r2SCAN+rVV10 gives Se1 Zr2 (Pnnm) a shear modulus of 62 GPa and a Young's modulus of 161 GPa.

r2SCAN+rVV10 gives Se2 Sn1 (R3̄m) a shear modulus of 18 GPa and a Young's modulus of 46 GPa.

r2SCAN+rVV10 predicts that Bi1 Lu1 Se2 (R3̄m) has a shear modulus of 17 GPa and a Young's modulus of 46 GPa.

DFT-r2SCAN predicts that HfNi12Zn3 (Im-3m) has a shear modulus of 85 GPa and a Young's modulus of 222 GPa.

DFT-r2SCAN predicts that Ge2 Pt1 Tm1 (Immm) has a shear modulus of 53 GPa and a Young's modulus of 140 GPa.

DFT-r2SCAN gives Al1 Hf1 Zn2 (P4/mmm) a shear modulus of 80 GPa and a Young's modulus of 195 GPa.

r2SCAN+rVV10 gives Hf1 S2 Se1 Tl2 (P2₁/m) a shear modulus of 19 GPa and a Young's modulus of 49 GPa.

DFT-r2SCAN predicts that N4 Nb1 Ti4 (C2/m) has a shear modulus of 134 GPa and a Young's modulus of 339 GPa.

r2SCAN+rVV10 predicts that Hg1 Te3 Y4 (Cmmm) has a shear modulus of 33 GPa and a Young's modulus of 84 GPa.

DFT-r2SCAN gives Co3 Fe1 Nb2 (P6₃/mmc) a shear modulus of 73 GPa and a Young's modulus of 193 GPa.

r2SCAN+U predicts that RbMnIO6 (P312) has a shear modulus of 30 GPa and a Young's modulus of 76 GPa.

DFT-r2SCAN gives WMoSi4 (P4/mmm) a shear modulus of 203 GPa and a Young's modulus of 469 GPa.